HSE06 gives a gallium-on-phosphorus antisite defect in zinc-blende GaP [F-43m] (charge 0, spin 1, about C3v symmetry, nucleus: P with 4 Ga at 2.36 to 2.37 Å, 3.86 Å from the atom with the most spin, mean of 6 alike) (remark: the ground state is unsure; the isotropic part lacks core polarization) an isotropic ³¹P hyperfine coupling a of 33.8 MHz and an axial ³¹P hyperfine coupling b (A∥ = a + 2b) of 11.6 MHz.
HISS gives oxygen vacancy near the a-ZrO2/a-SiO2 interface (4.7 Å into the amorphous ZrO2 from interface 2, site bonded to 2 Zr, EF at the VBM of amorphous ZrO2, vs. O2 molecules) (remark: one site in one model; not checked against measurements) a formation energy (charge +1) of 1.84 eV and a formation energy (charge 0) of 6.76 eV.
r²SCAN gives a Zn atom (bonded to 4 O; 3.17 Å from the defect) at an O vacancy holding one H (charge -1; as H on metal; the missing O was bonded to 1 In and 3 Zn; nearest metals Zn at 2.0 Å, Zn at 2.2 Å, In at 2.2 Å, Zn at 2.4 Å and Zn at 3.2 Å) in amorphous indium gallium zinc oxide with an atomic ratio of In:Ga:Zn = 2:1:3 (remark: such values missed their lab check; a learned potential made the glass; it may ionize in a larger cell; metals trap two of the electrons, and in HSE06 such forms are almost never as stable as charge +1) a quadrupole coupling C_Q of ⁶⁷Zn of 16.8 MHz and a field-gradient asymmetry η of 0.20.
PBEsol on r²SCAN+rVV10 geometries gives a freestanding (110)-oriented film of rocksalt AlN (Fm-3m, 10 cation layers thick) (double-sided adsorption, 5 H2O per side per (2×2) cell of 46 Å²) (remark: not checked against measurements; some molecules are loosely bound and turn easily; sensitive to the arrangement of H) a magnitude of the difference between its faces' vacuum levels of 0.00 eV.